Computed values

1. MgZnCdSSe₂ in No. 9: vdW-DF2 mean atomic volume 27 Å³ per atom
2. AuPS2 in Cm, +0.8% uniaxial strain along [001]: r²SCAN+D3(BJ) mean atomic volume 22 Å³ per atom